Computed values

* FeMgSc₂ [P4/mmm], (110) facet, 11.0 Å slab: r2SCAN+rVV10 (remark: doubtful: the cells may be in different spin or electronic states, so their differences needn't come from the stated change) specific surface energy 1.76 J m-2
* ordered Sr₀.₇Ca₀.₃ [P-1], (001) facet, 10.2 Å slab: r²SCAN specific surface energy 0.48 J m-2
* Cl₆InNiRb [P312], (11-20) facet, 9.5 Å slab: r²SCAN specific surface energy 0.25 J m-2
* HfSbY [P4/nmm], (001) facet, 8.1 Å slab: r2SCAN+rVV10 (remark: doubtful: it includes the strain energy of another functional's geometry) specific surface energy 1.06 J m-2
* YScO4 [Cm], (010) surface, 5.3 Å film: vdW-DF3-opt1 (remark: doubtful: it includes the strain energy of another functional's geometry) specific surface energy 1.57 J m-2
* CoCuNi [P4mm], (110) facet, 6.9 Å slab: MACE-MPA-0 (machine-learned potential) specific surface energy 2.05 J m-2
* BrIPb [Pnma], (100) facet, 8.7 Å slab: HSE (remark: doubtful: it includes the strain energy of another functional's geometry) specific surface energy 0.06 J m-2
* GePtZr [Pnma], (001) facet, 15.3 Å slab: r2SCAN+SOC specific surface energy 2.19 J m-2
* beta-SiZr [Cmcm], (100) facet, 5.6 Å slab: BLYP (remark: doubtful: it includes the strain energy of another functional's geometry) specific surface energy 1.72 J m-2
* CoNi₂Pt₃ [C2/m], (100) facet, 19.4 Å slab: rev-vdW-DF2 (remark: doubtful: it includes the strain energy of another functional's geometry) specific surface energy 1.95 J m-2
* NbSnTi₂ [Ama2], (110) facet, 6.4 Å slab: GGA-PBEsol specific surface energy 1.94 J m-2
* AlNaPo₂ [I4/mcm], (101) facet, 10.7 Å slab: WC (remark: doubtful: it includes the strain energy of another functional's geometry) specific surface energy 0.40 J m-2
* P₂Sr₃ [P-3m1], (10-10) facet, 13.2 Å slab: r²SCAN specific surface energy 1.18 J m-2
* LiN₂U [I4₁/amd], (001) facet, 13.8 Å slab: PBEsol+D3(BJ) (remark: doubtful: it includes the strain energy of another functional's geometry) specific surface energy 1.39 J m-2
* TaPt8 [I4/mmm], (110) surface, 11.8 Å film: HSE (remark: doubtful: it includes the strain energy of another functional's geometry) specific surface energy 1.85 J m-2
* CaCl2 [P42/mnm], (101) surface, 10.4 Å film: r2SCAN+D3(BJ) (remark: doubtful: the cells may differ in a second way, such as a distortion that only some of them made, so their differences needn't come from the stated change) specific surface energy 0.43 J m-2
* Y3Fe2B2N3 [I4/mmm], (100) surface, 6.8 Å film: DFT-LDA (remark: doubtful: it includes the strain energy of another functional's geometry) specific surface energy 2.73 J m-2
* alpha-RuP4 [P21/c], (010) surface, 11.6 Å film: HSEsol (remark: doubtful: it includes the strain energy of another functional's geometry) specific surface energy 2.17 J m-2
* Cu₂Pt [P-3m1], (10-10) facet, 11.6 Å slab: EAM (force field) specific surface energy 2.31 J m-2
* TeY₅ [P4/mmm], (110) facet, 8.0 Å slab: r2SCAN+D3(BJ) specific surface energy 1.06 J m-2
* Li2AgAsS4 [I-42m], (100) surface, 5.5 Å film: r²SCAN specific surface energy 0.46 J m-2
* NTiZr [Pmmn], (100) facet, 9.5 Å slab: GGA-PBEsol specific surface energy 2.59 J m-2
* Hg₂MgSSe₂ [Cmc2₁], (100) facet, 12.7 Å slab: HSE12 (remark: doubtful: it includes the strain energy of another functional's geometry) specific surface energy 0.15 J m-2
* AgMgSc₄Zn₂ [R-3m], (11-20) facet, 9.6 Å slab: HSEsol (remark: doubtful: it includes the strain energy of another functional's geometry) specific surface energy 1.42 J m-2